At the r²SCAN level, a Zn atom (neighbours O at 1.91, 1.96, 2.01 and 2.01 Å; nearest metal In at 2.86 Å; 2.46 Å from the defect) at interstitial H (charge +1; as a hydroxyl; nearest metals Zn at 2.4 Å, Zn at 2.5 Å, Zn at 2.6 Å, In at 2.7 Å and Zn at 3.0 Å) in amorphous In-Zn oxide (In:Zn = 1:2) (remark: not checked against measurements; a learned potential made the glass; without the cell's charged background, about 0.2 eV higher per unit of positive charge; with the core hole its sign may differ) shows an initial-state chemical shift of the Zn 1s binding energy from its mean in the defect-free film of 0.03 eV and a Zn 1s BE shift (initial state only, same atom, defective minus pristine) of 0.25 eV. According to r²SCAN, a Zn atom (neighbours O at 1.94, 1.98 and 2.02 Å; H at 1.60 Å; nearest metal Zn at 2.65 Å; 1.6 Å from the defect) at an O vacancy holding one H (charge -1; as H on metal; the missing O was bonded to 1 Ga and 2 Zn; nearest metals Zn at 1.3 Å, Zn at 2.0 Å, Ga at 2.7 Å, Ga at 3.2 Å and Ga at 3.4 Å) in amorphous Ga-Zn oxide (Ga:Zn = 1:2) (remark: not checked against measurements; a learned potential made the glass; metals trap two of the electrons, and in HSE06 such forms are almost never as stable as charge +1; without the cell's charged background, about 0.2 eV higher per unit of positive charge; with the core hole its sign may differ) has an initial-state chemical shift of the Zn 1s binding energy from its mean in the defect-free film of 0.50 eV and a Zn 1s BE shift (initial state only, same atom, defective minus pristine) of 0.33 eV. At the r²SCAN level, a Zn atom (bonded to 4 O; 3.52 Å from the defect) at an O vacancy (charge +2; the missing O was bonded to 1 Ga and 3 Zn; nearest metals Zn at 1.8 Å, Zn at 2.1 Å, Zn at 2.3 Å, Ga at 2.5 Å and Zn at 3.2 Å) in non-crystalline Ga-Zn oxide of metal composition Ga:Zn = 1:5 (remark: not checked against measurements; a learned potential made the glass; without the cell's charged background, about 0.2 eV higher per unit of positive charge; with the core hole its sign may differ) shows an initial-state chemical shift of the Zn 1s binding energy from its mean in the defect-free film of -0.03 eV and a Zn 1s BE shift (initial state only, same atom, defective minus pristine) of 0.25 eV. At the r²SCAN level, a Zn atom (bonded to 4 O; 3.55 Å from the defect) at an O vacancy holding two H (charge +2; as one H on metal and a hydroxyl; the missing O was bonded to 3 In and 1 Zn; nearest metals Zn at 1.7 Å, In at 2.0 Å, In at 2.6 Å, In at 3.0 Å and In at 3.6 Å) in amorphous In-Zn oxide (In:Zn = 1:3) (remark: not checked against measurements; a learned potential made the glass; without the cell's charged background, about 0.2 eV higher per unit of positive charge; with the core hole its sign may differ) shows an initial-state chemical shift of the Zn 1s binding energy from its mean in the defect-free film of -0.17 eV and a Zn 1s BE shift (initial state only, same atom, defective minus pristine) of -0.03 eV. According to r²SCAN, a Zn atom (bonded to 5 O; 2.75 Å from the defect) at interstitial H (charge -1; as H on metal; nearest metals Zn at 1.7 Å, Ga at 1.8 Å, Zn at 2.6 Å, Ga at 2.7 Å and Zn at 2.7 Å) in non-crystalline Ga-Zn oxide of metal composition Ga:Zn = 1:1 (remark: not checked against measurements; a learned potential made the glass; usually not the lowest form at this charge; without the cell's charged background, about 0.2 eV higher per unit of positive charge; with the core hole its sign may differ) has an initial-state chemical shift of the Zn 1s binding energy from its mean in the defect-free film of 0.13 eV and a Zn 1s BE shift (initial state only, same atom, defective minus pristine) of 0.03 eV.